{"compound": "indium zinc oxide (amorphous, 1 In per 2 Zn)", "system": "O atom (bonded to 1 In and 3 Zn; 3.92 Å from the defect) at interstitial H (charge -1; as a hydroxyl; nearest metals Zn at 2.5 Å, Zn at 2.5 Å, In at 2.7 Å, In at 2.9 Å and Zn at 3.0 Å)", "method": "HSE06 on r²SCAN geometries", "remark": "such values missed their lab check; a learned potential made the glass; it may ionize in a larger cell; metals trap two of the electrons, and in HSE06 such forms are almost never as stable as charge +1; includes a lasting rearrangement of the glass; the sign means little, as η is near 1", "quadrupole coupling C_Q of ¹⁷O [MHz]": -2.85}
{"compound": "clean Ge(100)-p(2×2) surface with asymmetric dimers", "system": "C atom (bonded to 3 H and Si; one of 3 alike) of intact adsorbed SiMe3(OMe), at a coverage of 0.78/nm²", "method": "r²SCAN+rVV10", "bond length C-H [Å]": 1.09, "bond length C-Si [Å]": 1.85, "height above the adsorbate-free surface's top heavy atom [Å]": 3.0}
{"compound": "silicon (Si)", "space_group": "Fd-3m, cubic", "system": "Pb_Si at the 60° perfect dislocation, Burgers vector 1/2⟨110⟩, line along ⟨110⟩, glide plane (111), core structure: glide set, with a 5/7 ring and its core atoms paired along the line, one defect per 15.4 Å of line", "method": "r2SCAN", "distance from Pb to its nearest atom (in the bulk, charge 0) [Å]": 2.58, "Löwdin charge of Pb (in the bulk, charge 0) [e]": 0.08, "relaxation volume (in the bulk, charge 0) [Å³]": 14.3}
{"compound": "bilayer of GaSe-type Ga2SSe (S-Ga-Ga-Se from the bottom) on H-MoTe2 in AbA BccB stacking", "system": "stacking written from the bottom layer up, anion sites capitalized, lattice mismatch fully accommodated by strain", "method": "LDA", "remark": "not checked against measurements", "valence band maximum relative to the vacuum above [eV]": -5.075, "conduction band minimum relative to the vacuum above [eV]": -3.998}